Calculated properties

lanthanum scandium zirconium phosphide (La2ScZrP4) [P2/m] by r2SCAN meta-GGA → density ρ 4.909 g/cm3, average nearest-neighbor distance ⟨dNN⟩ 2.774 Å, a-axis lattice constant 6.911 Å, unit-cell edge length b 3.986 Å, c-axis lattice parameter 6.993 Å, angle between the a and c axes of the conventional cell 109.2 °
gold lanthanum oxide (AuLaO2) [P21/m] by DFT (PBEsol) → density ρ 8.072 g/cm3, average nearest-neighbor distance ⟨dNN⟩ 2.096 Å, a-axis lattice constant 6.295 Å, unit-cell edge length b 3.852 Å, c-axis lattice parameter 6.672 Å, angle between the a and c axes of the conventional cell 110.7 °
InRh2Si [P4/mmm] by r2SCAN meta-GGA → density ρ 9.909 g/cm3, average nearest-neighbor distance ⟨dNN⟩ 2.589 Å, a-axis lattice constant 2.895 Å, c-axis lattice parameter 6.973 Å, mean distance between the indium site and the 14 closest atoms 2.991 Å
BiZnMgK3O6 [C2] by HSE06 hybrid DFT → density ρ 5.184 g/cm3, average nearest-neighbor distance ⟨dNN⟩ 2.265 Å, a-axis lattice constant 5.572 Å, unit-cell edge length b 9.676 Å, c-axis lattice parameter 6.355 Å, angle between the a and c axes of the conventional cell 106.8 °
tantalum hemicarbide [Pnnm] by r2SCAN meta-GGA → density ρ 15.03 g/cm3, average nearest-neighbor distance ⟨dNN⟩ 2.162 Å, a-axis lattice constant 4.903 Å, unit-cell edge length b 5.511 Å, c-axis lattice parameter 3.059 Å, mean distance between the tantalum site and the 3 closest atoms 2.188 Å; vs expt.: Ta2C (P-3m1): density 15.04 g/cm³ (X-ray)
CdAgNaSiO4 [I-4] by r2SCAN meta-GGA → density ρ 5.050 g/cm3, average nearest-neighbor distance ⟨dNN⟩ 1.875 Å, a-axis lattice constant 4.666 Å, c-axis lattice parameter 10.13 Å, mean distance between the silicon site and the 4 closest atoms 1.642 Å
Ti-Zn-Al compound TiZnAl [Immm] by r2SCAN meta-GGA → density ρ 5.070 g/cm3, average nearest-neighbor distance ⟨dNN⟩ 2.573 Å, a-axis lattice constant 4.252 Å, unit-cell edge length b 5.829 Å, c-axis lattice parameter 7.412 Å, mean distance between the zinc site and the 11 closest atoms 2.759 Å
scandium rhodium aluminum silicide (Sc3RhAl3Si2) [P-62m] by r2SCAN meta-GGA → density ρ 4.079 g/cm3, average nearest-neighbor distance ⟨dNN⟩ 2.629 Å, a-axis lattice constant 6.591 Å, c-axis lattice parameter 4.057 Å, mean distance between the rhodium site and the 9 closest atoms 2.635 Å
Pd-Cu-In compound Pd2Cu3In3 [P-62m] by r2SCAN meta-GGA → density ρ 9.348 g/cm3, average nearest-neighbor distance ⟨dNN⟩ 2.646 Å, a-axis lattice constant 6.852 Å, c-axis lattice parameter 3.268 Å, mean distance between the copper site and the 12 closest atoms 2.895 Å
WLi2NaO3F3 [R3] by r2SCAN meta-GGA → density ρ 4.835 g/cm3, average nearest-neighbor distance ⟨dNN⟩ 1.916 Å, a-axis lattice constant 5.187 Å, c-axis lattice parameter 14.40 Å, average bond length from Na to its 6 closest atoms 2.309 Å, average bond length from Li to its 6 closest atoms 2.111 Å
AlCsC2S2O4 [P-1] by HSE06 hybrid DFT → density ρ 2.897 g/cm3, average nearest-neighbor distance ⟨dNN⟩ 1.636 Å, a-axis lattice constant 4.716 Å, unit-cell edge length b 5.215 Å, c-axis lattice parameter 8.218 Å, average nearest-neighbor distance for oxygen atoms 1.263 Å
GaAl2InAs2PSb [Pm] by r2SCAN meta-GGA → density ρ 4.471 g/cm3, average nearest-neighbor distance ⟨dNN⟩ 2.467 Å, a-axis lattice constant 7.162 Å, unit-cell edge length b 4.148 Å, c-axis lattice parameter 7.186 Å, angle between the a and c axes of the conventional cell 109.7 °
LiICl2 [P63/mmc] by r2SCAN meta-GGA → density ρ 3.105 g/cm3, average nearest-neighbor distance ⟨dNN⟩ 2.597 Å, a-axis lattice constant 4.064 Å, c-axis lattice parameter 15.31 Å, mean distance between the lithium site and the 6 closest atoms 2.659 Å
calcium lutetium sulfide (Ca2LuS3) [P-3m1] by DFT (PBEsol) → density ρ 4.671 g/cm3, average nearest-neighbor distance ⟨dNN⟩ 2.730 Å, a-axis lattice constant 3.873 Å, c-axis lattice parameter 9.612 Å, mean distance between the lutetium site and the 6 closest atoms 2.693 Å
PtTeO3 [P21/m] by r2SCAN+rVV10 → density ρ 7.909 g/cm3, average nearest-neighbor distance ⟨dNN⟩ 1.932 Å, a-axis lattice constant 4.013 Å, unit-cell edge length b 6.524 Å, c-axis lattice parameter 6.042 Å, angle between the a and c axes of the conventional cell 100.3 °
NbMg4S3O2 [Cm] by r2SCAN meta-GGA → density ρ 3.625 g/cm3, average nearest-neighbor distance ⟨dNN⟩ 2.193 Å, a-axis lattice constant 10.58 Å, unit-cell edge length b 4.846 Å, c-axis lattice parameter 7.666 Å, angle between the a and c axes of the conventional cell 132.1 °